First-principles data

- rhombohedral TaScK4Cl12 in R-3m, rhombohedral: PBEsol mean atomic volume 27.6 Å^3/atom